First-principles data

Task: estimate the the RPA on the volume (on r²SCAN's orbitals) result for AcCd2Al2 [I4/mmm, tetragonal].
Answer: RPA equilibrium volume 24.01 Å3/atom